At the r²SCAN+rVV10 level, the band of the Si-O stretch of OH bonded to Hf and Si (one mode per cell) at the reacting site after the step O-HfCl3* + H → O-HfCl2* + HCl (earlier: HfCl4 binds at O-H and loses Cl as HCl) on hydroxylated α-cristobalite SiO2(101) (single silanols, 4.9 OH/nm²) (cell area 1.6 nm²) (remark: not checked against measurements; the product may have lower forms; less sure, as it couples to atoms that were held) shows an IR intensity per cell from the dynamic dipole normal to the surface of 42 km/mol.

According to PBEsol, the band of the Si-Cl stretch of Cl bonded to Si (2 modes per cell) at the reacting site after the step SiH2Cl2(g) → SiH2Cl* + Cl* (at two bonded surface atoms (bare Si and bare Ge)) on otherwise H-covered Si(110) (1.3 nm² cell) (remark: not checked against measurements; the product may have lower forms) has an IR intensity per cell from the dynamic dipole normal to the surface of 28 km/mol.